r2SCAN+rVV10 run on monoclinic SiSeS (space group P21/c) finished: static dielectric constant κ = 6.1
r2SCAN+rVV10 run on monoclinic Mg3Te2S (space group Cc) finished: lattice contribution to the thermal conductivity at 300 K, maximized over direction (Boltzmann equation, r2SCAN functional) = 7.66 W/(m·K)
r2SCAN run on tetragonal CoZn2 (space group I41/amd) finished: shear modulus of elasticity = 52 GPa, elastic modulus (E) = 136 GPa
r2SCAN run on YSc3O6 (space group Ia-3) finished: cell volume per atom = 12.6 Å³/atom
r2SCAN run on monoclinic Na3Ti8O16 (space group Pm) finished: B0 = 152 GPa
r2SCAN run on hexagonal HfNiAl(11-21) slab (space group P-62m), without spin polarization finished: surface energy σ = 2.09 J/m2
r2SCAN+rVV10 run on tetragonal La2O2Te (lanthanum oxytelluride) (space group I4/mmm), (001) surface (remark: may be polar) finished: surface energy σ = 1.78 J/m2
Boltzmann transport with scattering in proportion to the density of states (r2SCAN's bands fitted to HSE06's, with spin-orbit coupling) run on rhombohedral BiSb3Te6 (space group R3m), temperature: 600, bands: hse06 finished: thermopower of the undoped material at 600 K with DOS-proportional scattering = 51 μV K⁻¹
r2SCAN run on orthorhombic Cu3SbSe3 (space group P212121) finished: clamped-ion permittivity ε∞ computed with the r2SCAN functional = 11.56
Boltzmann equation in PET-MAD, on a structure that the potential relaxed and DFT didn't run on cubic BeO (beryllium oxide) (space group F-43m), temperature: 300 finished: average lattice thermal conductivity at 300 K from the Boltzmann transport equation with a machine-learned potential = 275.01 W/(m·K), MLIP-BTE lattice thermal conductivity κL in the best-conducting direction at 300 K = 275.01 W/(m·K), Boltzmann-transport lattice thermal conductivity κl along the poorest-conducting direction at 300 K from a machine-learned force field = 275.01 W/(m·K), ratio of κL along the most conductive direction to that along the least conductive at 300 K (Boltzmann transport, ML interatomic potential) = 1.00, average isotopically pure lattice thermal conductivity at 300 K (BTE, machine-learning potential) = 278.91 W/(m·K), phonon ⟨Γ/ω⟩ at 300 K (MLIP, BTE) = 0.20 % [measured: BeO (P63mc): thermal conductivity = 209 W/(m K) (311 K)]
r2SCAN run on orthorhombic Ti5Nb5Ge6 (space group Amm2) finished: net magnetic moment μ = 0.00 μB/atom
r2SCAN+rVV10 run on orthorhombic RbIO2F2 (rubidium difluoroiodate) (space group Pca21), (203) surface (remark: perhaps lowered by a distortion) finished: surface energy σ = 0.38 J/m2
Boltzmann equation in r2SCAN+U run on monoclinic Na4NiSb2O8 (space group P21/c) finished: off-diagonal share of the phonon thermal conductivity at 300 K in an r2SCAN+U BTE calculation = 26.00 %, mean phonon Γ/ω (r2SCAN+U, 300 K) = 3.5 %
r2SCAN run on tetragonal ordered Mg0.5Zn0.5GeAs2 (space group I-4) finished: clamped-ion permittivity ε∞ computed with the r2SCAN functional = 11.71
r2SCAN+rVV10 run on Hf2Te3 (space group R-3) finished: intraband plasma frequency for a-axis polarisation = 3.26 eV, unscreened plasma frequency along b = 3.26 eV, unscreened plasma frequency along c = 0.78 eV, intraband plasma frequency maximised over crystal directions = 3.26 eV
r2SCAN run on SmScSi (space group I4/mmm), (001) surface finished: surface energy σ = 0.86 J/m2